DFT results

Task: estimate the r²SCAN result for the (0 1 1) surface plane of ScIrZn (Cmcm, No. 63).
Answer: vacuum work function 3.84 eV

Task: estimate the r²SCAN result for the (331) surface of TaNbRe2 (Fm-3m).
Answer: vacuum work function 4.30 eV

Q: What does r²SCAN give for the (100) surface of Cu3Mg5CoO9 (P-1)?
A: The vacuum work function is 5.71 eV.

Task: estimate the r2SCAN+rVV10 result for the (11-20) surface plane of SnGe8 (P-3, No. 147).
Answer: vacuum work function 4.55 eV